Formula & Functional & Remark & Standard deviation over samples of the transition level (+1/-1, between each charge's most stable site) [eV] \\
\hline
interstitial H in amorphous In-Sn-Zn-O with an In:Sn:Zn atomic ratio of 1:1:1 & DFT-r2SCAN & a learned potential made the glass; not checked against measurements; the RPA puts such levels lower in energy; some of its traps are shallow in r2SCAN, and may ionise in a larger cell & 0.20 \\